First-principles data

| Formula | Symmetry | System | Functional | Remark | Energy of formation [eV/atom] | lab value |
|---|---|---|---|---|---|---|
| indium sulfide (InS) | C2/m | - | SCAN | doubtful: it includes the strain energy of another functional's geometry | -0.7 | InS (Pnnm): formation enthalpy = -138.1 kJ/mol (298.15 K) |
| tungsten hafnium selenide (WHfSe4) | P3m1 | - | PET-MAD-S 1.6 (machine-learned potential) | doubtful: it includes the strain energy of another functional's geometry | -0.9 | - |
| K6NbVSe8 | R3 | - | DFT (r2SCAN) | - | -1.3 | - |
| SnGeSeTe | P4mm | - | DFT (r2SCAN) | - | -0.2 | - |
| barium aluminum hafnium oxide (BaAl2HfO6) | Imm2 | - | revPBE | doubtful: it includes the strain energy of another functional's geometry | -2.8 | - |
| Ni2AgAl | Fm-3m | - | DFT (LDA) | - | -0.2 | - |
| strontium lanthanum iron oxide (SrLaFe2O5) | Pmc2_1 | - | PBE+U | - | -2.6 | - |
| niobium manganese boride (NbMnB2) | Amm2 | FM ordering | DFT-PBE | - | -0.6 | - |